{"compound": "SrMg3Si2", "space_group": "C2/m, monoclinic", "method": "r2SCAN", "mean phonon frequency (Sr) [cm-1]": 97, "mean phonon frequency (Mg) [cm-1]": 215, "mean phonon frequency (Si) [cm-1]": 220}
{"compound": "Ti4GeSi3", "space_group": "P21/m", "system": "at 600 K", "method": "r2SCAN", "median free path (heat carriers) [nm]": 32, "median speed (heat carriers) [km/s]": 4.0, "median lifetime (heat carriers) [ps]": 6.8}